{"compound": "Si–Si bond cleavage in the silicon cluster model Si(SiH3)F2-SiH3 by OH⁻ in the presence of N(CH3)4⁺ in aqueous solution", "system": "associative route in 1 M pre-associated etchant with 3 extra explicit solvent waters", "method": "ωB97M-V/C-PCM//B3LYP-D4", "remark": "this method missed its lab check; in ωB97M-V/SMD it lies below a neighboring minimum, so is no barrier from that side", "free energy of activation from the separated reactants to the first transition state at 25 °C (Si–O bond formation with 2 hydrogen transfers) [kJ/mol]": 22.3}
{"compound": "GaN (wurtzite), Zr content 12.5% of cation sites, compensating cation vacancies 4.17% of cation sites", "system": "fully relaxed, single Ga40Zr6N48 SQS, single domain", "method": "DFT (LDA)", "remark": "not checked against measurements", "e33 piezoelectric coefficient [C/m2]": 1.73, "e31 piezoelectric coefficient [C/m2]": -0.45, "e15 piezoelectric coefficient [C/m2]": -0.28, "e31,f [C/m2]": -1.11}
{"compound": "wurtzite Al0.67Sc0.33N doped with 2.08% Gd on the cation sites", "system": "fully relaxed, single Al31Sc16GdN48 SQS, single domain", "method": "DFT-HSE06", "remark": "not checked against measurements", "stiffness matrix element C11 [GPa]": 306, "stiffness matrix element C12 [GPa]": 147, "stiffness matrix element C13 [GPa]": 133, "stiffness matrix element C33 [GPa]": 204, "stiffness matrix element C44 [GPa]": 103}
{"compound": "L12 TaRh3", "method": "RPBE", "remark": "not checked against measurements", "specific Sharvin conductance, (001) plane [×10¹⁵ S/m²]": 0.764, "specific Sharvin conductance, (110) plane [×10¹⁵ S/m²]": 0.738, "specific Sharvin conductance, (111) plane [×10¹⁵ S/m²]": 0.751, "⟨G/A⟩ in the ballistic limit, averaged over all plane normals [×10¹⁵ S/m²]": 0.752}
{"compound": "clean (100)-oriented TiN surface", "system": "reaction Ru(chd)(CO)3 → Ru(chd)(CO)2* + CO* (Ru(chd)(CO)3 = tricarbonyl(1,3-cyclohexadiene)ruthenium) at a full inhibitor layer of pyridine (bound by pyridine → C5H4N* + ½ H2; 4.5 per nm²), less one molecule per cell,, in-plane cell area 1.78 nm²", "method": "r²SCAN+rVV10", "Bader net atomic charge of the reacting Ti at the saddle point [e]": 1.95, "Bader net atomic charge of the reacting Ru at the saddle point [e]": 0.78, "Bader net atomic charge of the reacting C at the saddle point [e]": 1.10}
{"compound": "gaseous AlC5H12N in the saturated vapor over solid Al2(C5H10N)2H4 (C5H10N has SMILES C1CC[N-]CC1)", "system": "molecular solid, space group: P21/c, formula units per primitive cell: 2", "method": "r²SCAN+rVV10//rev-vdW-DF2", "remark": "the same calculation in rev-vdW-DF2 missed its lab check on differences between like compounds; melting and decomposition are ignored; a very soft mode may overstate the entropy and pressure", "equilibrium mole fraction at the temperature corresponding to a vapor pressure of 1 mmHg": 1.3e-10}
{"compound": "decomposition of the OH adsorbate to H and O adatoms on ruthenium (0001)", "method": "harmonic transition-state theory on r²SCAN+rVV10//rev-vdW-DF2", "remark": "the same calculation in rev-vdW-DF2 missed its lab check on barriers", "lg(k_fwd/s⁻¹) at 200 °C": 4.0, "lg(k_fwd/s⁻¹) at 300 °C": 5.6, "lg(k_fwd/s⁻¹) at 400 °C": 6.7, "log10 of the reverse rate coefficient in s⁻¹ per surface site at 300 °C, for unit coverages of the reacting species": -1.8}
{"compound": "NiAl", "space_group": "Pm-3m", "system": "Co migration by the vacancy mechanism, on Ni's site, paired with a vacancy of Ni", "method": "optB86b-vdW on r²SCAN geometries", "remark": "not checked against measurements; an upper bound; activation energies built on it missed their lab check", "activation energy for migration in three dimensions [eV]": 2.96, "E_saddle,max (solute hops) − E_min (solute–vacancy pair) [eV]": 2.98}
{"compound": "gaseous PH2(OSiMe3)", "system": "name: (trimethylsiloxy)phosphine", "method": "binary-encounter-Bethe (BEB) theory on Hartree-Fock orbitals with an ωB97M-V threshold", "remark": "not checked against measurements", "total cross section for ionization by electron impact at 70 eV [Å²]": 16.7, "total cross section for ionization by electron impact at 100 eV [Å²]": 16.2, "total cross section for ionization by electron impact at 200 eV [Å²]": 12.7, "total cross section for ionization by electron impact at 500 eV [Å²]": 7.40, "total cross section for ionization by electron impact at 1000 eV [Å²]": 4.46}
{"compound": "gas-phase reaction Al(acac)3 + HF → AlF(acac)2 + Hacac", "system": "acac: acetylacetonato", "method": "transition-state theory on ωB97M-V//PBE0-D3(BJ)", "remark": "not checked against measurements; the barrier from the reactants' complex may be much higher", "log10 of the effective first-order rate constant in s⁻¹ for 100 Pa of coreactant at 200 °C": -8.7, "log10 of the effective first-order rate constant in s⁻¹ for 100 Pa of coreactant at 300 °C": -6.6, "log10 of the effective first-order rate constant in s⁻¹ for 100 Pa of coreactant at 400 °C": -5.2}
{"compound": "gaseous GeCl3(NMe2)", "system": "name: trichloro(dimethylamino)germane", "method": "binary-encounter-Bethe (BEB) theory on Hartree-Fock orbitals with an ωB97M-V threshold", "remark": "not checked against measurements", "maximum total electron ionization cross section σ_max [Å²]": 18.9, "electron energy at the peak of the ionisation cross section [eV]": 74}
{"compound": "gaseous ZrI3", "system": "name: zirconium triiodide", "method": "ωB97M-V//ωB97X-D3(BJ)", "remark": "a ground state's spin is unsure", "proportion of Zr 4d character in the extra electron's orbital in the optimised anion structure [%]": 82, "proportion of I 5p character in the extra electron's orbital in the optimised anion structure [%]": 12, "proportion of the added electron's orbital lying outside the occupied shells of the free atoms at the optimized anion geometry [%]": 6, "root-mean-square orbital radius r_rms of the excess electron (relaxed anion) [angstrom]": 1.7}
{"compound": "MoP", "space_group": "P-6m2, #187", "system": "freestanding 1.75-nm-thick (0001)-oriented thin film, 11 atomic layers thick, Mo-terminated top and bottom, top side covered with 5.5 ordered O adatoms per nm²", "method": "PBEsol + non-self-consistent spin-orbit coupling on rescaled r²SCAN geometries", "density of states at the Fermi energy per conductor atom [states/(eV atom)]": 0.472}
{"compound": "AlCl3(ads) on clean Cu(111)", "system": "undissociated, 1.14 molecules/nm²", "method": "vdW-DF2", "remark": "the same calculation in r2SCAN+rVV10 missed its lab check; counts from the monomer, though the vapour can be largely dimers", "E_slab+ads − E_slab − E_ads,free [eV]": -0.71}
{"compound": "amorphous Ta2O5 with 4.7×10¹⁴ OH/cm²", "system": "Hf(NO3)4 adsorbed, in-plane cell area 1.27 nm²", "method": "r²SCAN+rVV10", "remark": "not checked against measurements; one patch of a glass that a learned potential made; the slab has a lower form", "ΔE_ads for the molecularly adsorbed state (negative = stable) [eV]": -2.49}
{"compound": "amorphous SiO2 with 4.1×10¹⁴ OH/cm²", "system": "HfCl4 adsorbed on a full inhibitor layer of bis(dimethylamino)dimethylsilane (bound by SiMe2(NMe2)2 + H* → SiC4H12N* + C2H7N; 2.1 per nm²), less one molecule per cell,, in-plane cell area 1.45 nm²", "method": "transition-state theory on HSE06-D3(BJ)//r²SCAN+rVV10", "remark": "not checked against measurements; one patch of a glass that a learned potential made; the reference layer relaxed to a lower form; the slab has a lower form; with estimated vibrations", "Arrhenius activation energy for molecular desorption (250 °C) [eV]": 1.20, "lg(k_des/s⁻¹), molecular desorption, T = 150 °C": 3.6, "lg(k_des/s⁻¹), molecular desorption, T = 250 °C": 6.4, "lg(k_des/s⁻¹), molecular desorption, T = 350 °C": 8.2}